First-principles data

Within DLPNO-CCSD(T)/CBS//B3LYP-D4 plus ωB97M-V/SMD solvation, the aqueous cleavage of the Si-Si bond of Si(OH)3-SiH2SiH3 (a cluster model of silicon) by water (3 further explicit waters, in pure water, associative path) (remark: this method missed its lab check; the change with temperature is unreliable) is found to have a log10 of the Eyring rate constant per bond (s⁻¹) in pure water at 80 °C of -3.8 and a log10 of the Eyring rate constant per bond (s⁻¹) in pure water at 160 °C of -2.4.